Computed values

| Crystal | Case | Method | Remark | Intrinsic activation energy of the surface step, from the adsorbed reactant [eV] |
|---|---|---|---|---|
| dissociation of adsorbed (CH3)3CN into adsorbed CH3C(CH2)(CH3)N and H on Mo(110) | - | RPBE//rev-vdW-DF2 | - | 1.01 |
| dissociation of adsorbed Ru(C2H5)Cl3 into adsorbed Ru(C2H4)Cl3 and H on Ru(0001) | - | rev-vdW-DF2 | this method missed its lab check | 0.59 |
| the reaction AlHCl2* → AlHCl* + Cl* on Ir(111) | - | optB88-vdW//rev-vdW-DF2 | the same calculation in rev-vdW-DF2 missed its lab check; a bond is so stretched that an adsorbate may be little more than its pieces | 0.37 |
| reaction Al(Me-amd)* → Al* + Me-amd* on Rh(111) | Me-amd: N,N'-dimethylacetamidinate | rev-vdW-DF2 | this method missed its lab check | 0.74 |